First-principles data

C6H6(a) + O(a) → cyclo[CCHCHCHCHCH](a) + OH(a) step on the Mo(111) slab
functional: harmonic transition-state theory on RPBE//rev-vdW-DF2
200 °C forward rate constant per site at unit coverages, log10(k/s⁻¹): 1.4
300 °C forward rate constant per site at unit coverages, log10(k/s⁻¹): 3.3
400 °C forward rate constant per site at unit coverages, log10(k/s⁻¹): 4.7
common logarithm of the rate constant of the back reaction in s⁻¹ per site, at 300 °C and unit coverages: 7.9

the reaction CCHC(C)CHCHCC* → CCHCHC(C)CHC* + C* on Ru(0001)
functional: harmonic transition-state theory on rev-vdW-DF2
remark: this method missed its lab check on barriers
log₁₀ of the forward rate constant k_f (s⁻¹) at 200 °C: 3.0
log₁₀ of the forward rate constant k_f (s⁻¹) at 300 °C: 4.8
log₁₀ of the forward rate constant k_f (s⁻¹) at 400 °C: 6.1
common logarithm of the rate constant of the back reaction in s⁻¹ per site, at 300 °C and unit coverages: -0.5

HCOOH* → HCOO* + H* on Rh(211)
functional: harmonic transition-state theory on optB88-vdW//rev-vdW-DF2
remark: the same calculation in rev-vdW-DF2 missed its lab check on barriers
log₁₀ of the forward rate constant k_f (s⁻¹) at 200 °C: 10.4
log₁₀ of the forward rate constant k_f (s⁻¹) at 300 °C: 10.8
log₁₀ of the forward rate constant k_f (s⁻¹) at 400 °C: 11.1
common logarithm of the rate constant of the back reaction in s⁻¹ per site, at 300 °C and unit coverages: 3.1
log10 of the fraction of gas-phase collisions with the surface that lead to reaction at 300 °C: 0.0

cyclo[CH2CH2CH2CH2CHCH]* to cyclo[CH2CH2CH2CHCHCH]* + H* over Ru/Si-terminated CsCl-type RuSi(110)
functional: harmonic transition-state theory on RPBE//rev-vdW-DF2
remark: the reactant is unbound in this method, so this means little
log₁₀ of the forward rate constant k_f (s⁻¹) at 200 °C: 2.7
log₁₀ of the forward rate constant k_f (s⁻¹) at 300 °C: 4.4
log₁₀ of the forward rate constant k_f (s⁻¹) at 400 °C: 5.7

dissociation of adsorbed CHCHC into adsorbed CHC and CH on the Si-terminated Mo3Si(110) surface
functional: harmonic transition-state theory on rev-vdW-DF2
remark: this method missed its lab check on barriers
log₁₀ of the forward rate constant k_f (s⁻¹) at 200 °C: -3.6
log₁₀ of the forward rate constant k_f (s⁻¹) at 300 °C: -0.6
log₁₀ of the forward rate constant k_f (s⁻¹) at 400 °C: 1.5
common logarithm of the rate constant of the back reaction in s⁻¹ per site, at 300 °C and unit coverages: 6.3

HCl* + O* → OH* + Cl* step on the Al-terminated (110) facet of Al3Ta
functional: harmonic transition-state theory on optB88-vdW//rev-vdW-DF2
remark: the same calculation in rev-vdW-DF2 missed its lab check on barriers; no saddle, as the path falls straight to the products
200 °C forward rate constant per site at unit coverages, log10(k/s⁻¹): 13.0
300 °C forward rate constant per site at unit coverages, log10(k/s⁻¹): 12.9
400 °C forward rate constant per site at unit coverages, log10(k/s⁻¹): 12.7
common logarithm of the rate constant of the back reaction in s⁻¹ per site, at 300 °C and unit coverages: 4.3

the reaction Al(C2H5)(dmap)* → Al(dmap)* + C2H5* on Al-terminated θ-CuAl2(001), dmap: 1-dimethylamino-2-propoxide
functional: harmonic transition-state theory on r2SCAN+rVV10//rev-vdW-DF2
remark: the same calculation in rev-vdW-DF2 missed its lab check on barriers
log₁₀ of the forward rate constant k_f (s⁻¹) at 200 °C: 7.2
log₁₀ of the forward rate constant k_f (s⁻¹) at 300 °C: 8.0
log₁₀ of the forward rate constant k_f (s⁻¹) at 400 °C: 8.7
common logarithm of the rate constant of the back reaction in s⁻¹ per site, at 300 °C and unit coverages: 9.5

CH3CH2CHC* → CH2CH2CHC* + H* on Ir(211)
functional: harmonic transition-state theory on RPBE//rev-vdW-DF2
log₁₀ of the forward rate constant k_f (s⁻¹) at 200 °C: 7.5
log₁₀ of the forward rate constant k_f (s⁻¹) at 300 °C: 8.3
log₁₀ of the forward rate constant k_f (s⁻¹) at 400 °C: 8.9
common logarithm of the rate constant of the back reaction in s⁻¹ per site, at 300 °C and unit coverages: 8.1

the reaction AlH2(N(CH3)2)* → AlH(N(CH3)2)* + H* on Al-terminated Al3Ti(110)
functional: harmonic transition-state theory on optB88-vdW//rev-vdW-DF2
remark: the same calculation in rev-vdW-DF2 missed its lab check on barriers
log₁₀ of the forward rate constant k_f (s⁻¹) at 200 °C: 9.4
log₁₀ of the forward rate constant k_f (s⁻¹) at 300 °C: 10.1
log₁₀ of the forward rate constant k_f (s⁻¹) at 400 °C: 10.7
common logarithm of the rate constant of the back reaction in s⁻¹ per site, at 300 °C and unit coverages: 10.5
log10 of the fraction of gas-phase collisions with the surface that lead to reaction at 300 °C: 0.0

elementary step Mo(NH3)Cl5* → MoCl5* + NH3* on the Mo/N termination of β-Mo2N(001)
functional: harmonic transition-state theory on r2SCAN+rVV10//rev-vdW-DF2
remark: the same calculation in rev-vdW-DF2 missed its lab check on barriers; may include the slab's own magnetism; only an estimate, as no saddle converged
log₁₀ of the forward rate constant k_f (s⁻¹) at 200 °C: 5.0
log₁₀ of the forward rate constant k_f (s⁻¹) at 300 °C: 6.4
log₁₀ of the forward rate constant k_f (s⁻¹) at 400 °C: 7.4

the reaction Si3H8* → SiH3SiH2SiH2* + H* on Sc/Si-terminated ScSi(010) (axes c < a < b)
functional: harmonic transition-state theory on r2SCAN+rVV10//rev-vdW-DF2
remark: the same calculation in rev-vdW-DF2 missed its lab check on barriers; it probably has a faster way to split
log₁₀ of the forward rate constant k_f (s⁻¹) at 200 °C: 12.3
log₁₀ of the forward rate constant k_f (s⁻¹) at 300 °C: 12.5
log₁₀ of the forward rate constant k_f (s⁻¹) at 400 °C: 12.7
log10 of the fraction of gas-phase collisions with the surface that lead to reaction at 300 °C: 0.0

CHCHNH* → CHCHN* + H* on Al/Ni-terminated NiAl(110)
functional: harmonic transition-state theory on RPBE//rev-vdW-DF2
log₁₀ of the forward rate constant k_f (s⁻¹) at 200 °C: -2.4
log₁₀ of the forward rate constant k_f (s⁻¹) at 300 °C: 0.3
log₁₀ of the forward rate constant k_f (s⁻¹) at 400 °C: 2.2
common logarithm of the rate constant of the back reaction in s⁻¹ per site, at 300 °C and unit coverages: 3.3

Co(CO)(a) → Co(a) + CO(a) on the (100) face of CoSi exposing both Co and Si
functional: harmonic transition-state theory on optB88-vdW//rev-vdW-DF2
remark: the same calculation in rev-vdW-DF2 missed its lab check on barriers; no saddle, as the path falls straight to the products
log₁₀ of the forward rate constant k_f (s⁻¹) at 200 °C: 7.9
log₁₀ of the forward rate constant k_f (s⁻¹) at 300 °C: 8.6
log₁₀ of the forward rate constant k_f (s⁻¹) at 400 °C: 9.1
common logarithm of the rate constant of the back reaction in s⁻¹ per site, at 300 °C and unit coverages: 9.2

surface reaction SiH2F(ads) → SiH2(ads) + F(ads) on C49-TiSi2(021) with Si termination (lattice parameters a < c < b)
functional: harmonic transition-state theory on rev-vdW-DF2
remark: this method missed its lab check on barriers
log₁₀ of the forward rate constant k_f (s⁻¹) at 200 °C: 4.6
log₁₀ of the forward rate constant k_f (s⁻¹) at 300 °C: 5.9
log₁₀ of the forward rate constant k_f (s⁻¹) at 400 °C: 6.9
common logarithm of the rate constant of the back reaction in s⁻¹ per site, at 300 °C and unit coverages: 6.7

reaction Zr(cyclo[CCHCHCHCH])* → Zr* + cyclo[CCHCHCHCH]* on Si-terminated ZrSi2(021) (axes c < a < b)
functional: harmonic transition-state theory on optB88-vdW//rev-vdW-DF2
remark: the same calculation in rev-vdW-DF2 missed its lab check on barriers
log₁₀ of the forward rate constant k_f (s⁻¹) at 200 °C: -10.5
log₁₀ of the forward rate constant k_f (s⁻¹) at 300 °C: -6.3
log₁₀ of the forward rate constant k_f (s⁻¹) at 400 °C: -3.3
common logarithm of the rate constant of the back reaction in s⁻¹ per site, at 300 °C and unit coverages: 2.7

reaction MoCl* → Mo* + Cl* on Mo/Si-terminated tetragonal MoSi2(110)
functional: harmonic transition-state theory on optB88-vdW//rev-vdW-DF2
remark: the same calculation in rev-vdW-DF2 missed its lab check on barriers
log₁₀ of the forward rate constant k_f (s⁻¹) at 200 °C: 3.4
log₁₀ of the forward rate constant k_f (s⁻¹) at 300 °C: 4.9
log₁₀ of the forward rate constant k_f (s⁻¹) at 400 °C: 6.0
common logarithm of the rate constant of the back reaction in s⁻¹ per site, at 300 °C and unit coverages: 11.1

splitting of chemisorbed CHNH into adsorbed CNH and a hydrogen adatom on Si-terminated Mo5Si3(110)
functional: harmonic transition-state theory on r2SCAN+rVV10//rev-vdW-DF2
remark: the same calculation in rev-vdW-DF2 missed its lab check on barriers; the barrier may be too low, as DFT didn't follow the whole path; a much lower path may exist
log₁₀ of the forward rate constant k_f (s⁻¹) at 200 °C: 1.3
log₁₀ of the forward rate constant k_f (s⁻¹) at 300 °C: 3.7
log₁₀ of the forward rate constant k_f (s⁻¹) at 400 °C: 5.4
common logarithm of the rate constant of the back reaction in s⁻¹ per site, at 300 °C and unit coverages: 4.9

COOH* → CO2* + H* on N/Ti-terminated TiN(100)
functional: harmonic transition-state theory on optB88-vdW//rev-vdW-DF2
remark: the same calculation in rev-vdW-DF2 missed its lab check on barriers
log₁₀ of the forward rate constant k_f (s⁻¹) at 200 °C: 1.4
log₁₀ of the forward rate constant k_f (s⁻¹) at 300 °C: 3.2
log₁₀ of the forward rate constant k_f (s⁻¹) at 400 °C: 4.5
common logarithm of the rate constant of the back reaction in s⁻¹ per site, at 300 °C and unit coverages: 2.7

dissociation of adsorbed Ta(NH)Br3 to adsorbed TaBr3 and NH on N-terminated ε-TaN(10-11)
functional: harmonic transition-state theory on RPBE//rev-vdW-DF2
remark: the saddle has no imaginary mode on a rigid slab; the barrier may be too low, as DFT didn't follow the whole path
log₁₀ of the forward rate constant k_f (s⁻¹) at 200 °C: 8.4
log₁₀ of the forward rate constant k_f (s⁻¹) at 300 °C: 9.2
log₁₀ of the forward rate constant k_f (s⁻¹) at 400 °C: 9.7
common logarithm of the rate constant of the back reaction in s⁻¹ per site, at 300 °C and unit coverages: 7.4

reaction cod* + O* → cyclo[CH2CH2CHCHCH2CHCHCH]* + OH* on Cu(111), cod: 1,5-cyclooctadiene
functional: harmonic transition-state theory on r2SCAN+rVV10//rev-vdW-DF2
remark: the same calculation in rev-vdW-DF2 missed its lab check on barriers
200 °C forward rate constant per site at unit coverages, log10(k/s⁻¹): 7.6
300 °C forward rate constant per site at unit coverages, log10(k/s⁻¹): 8.4
400 °C forward rate constant per site at unit coverages, log10(k/s⁻¹): 8.9
common logarithm of the rate constant of the back reaction in s⁻¹ per site, at 300 °C and unit coverages: 5.8

the reaction AlH(CH3)Cl* → AlHCl* + CH3* on Al/Ir-terminated IrAl(110)
functional: harmonic transition-state theory on optB88-vdW//rev-vdW-DF2
remark: the same calculation in rev-vdW-DF2 missed its lab check on barriers; a bond is so stretched that an adsorbate may be little more than its pieces
log₁₀ of the forward rate constant k_f (s⁻¹) at 200 °C: 3.6
log₁₀ of the forward rate constant k_f (s⁻¹) at 300 °C: 5.1
log₁₀ of the forward rate constant k_f (s⁻¹) at 400 °C: 6.2
common logarithm of the rate constant of the back reaction in s⁻¹ per site, at 300 °C and unit coverages: 5.9